- CsCuF3 in P4/mbm: PBEsol average DOS within approximately ±0.4 eV of the Fermi level 0.226 states/eV per atom, spin polarization P close to the Fermi level 5.17 %, maximum local spin moment 0.143 Bohr magnetons
- IrCoNi₂Si₈ in R-3m, at p = 6 GPa: HSE06 average DOS within approximately ±0.4 eV of the Fermi level 0.146 states/eV per atom
- Ba₆Zn₂HgIn₃ in Immm, shear strain of +4.5% between the [010] and [100] directions: r2SCAN average DOS within approximately ±0.4 eV of the Fermi level 0.740 states/eV per atom, strain-induced change in total energy 4.448 meV/atom, tangential stress 0.863 GPa
- SnPt₃Te₈ in P-3m1: r2SCAN average DOS within approximately ±0.4 eV of the Fermi level 0.290 states/eV per atom
- TiVWCo9 in R3m: PBEsol average DOS within approximately ±0.4 eV of the Fermi level 1.108 states/eV per atom
- MgAs₄S₈ in P-1: r²SCAN+D3(BJ) average DOS within approximately ±0.4 eV of the Fermi level 0.265 states/eV per atom
- CeNiAlSn3 in Cmcm: MS1 average DOS within approximately ±0.4 eV of the Fermi level 1.013 states/eV per atom
- TaIrP in Pnma: HSE06 average DOS within approximately ±0.4 eV of the Fermi level 0.498 states/eV per atom